{"formula": "low-density a-InGaZnO4 (ρ = 4.75 g/cm³)", "case": "O atom (bonded to 2 In and 1 Zn; 2.89 Å from the defect) at an O vacancy holding one H (charge -1; as H on metal; the missing O was bonded to 2 In and 1 Ga; nearest metals Ga at 1.6 Å, In at 2.3 Å, Ga at 3.3 Å, In at 3.6 Å and In at 3.7 Å)", "xc": "HSE06 on r2SCAN geometries", "remark": "such values missed their lab check; a learned potential made the glass; metals trap two of the electrons, and in HSE06 such forms are almost never as stable as charge +1", "electric quadrupole coupling constant C_Q of the O-17 nucleus [MHz]": 5.11}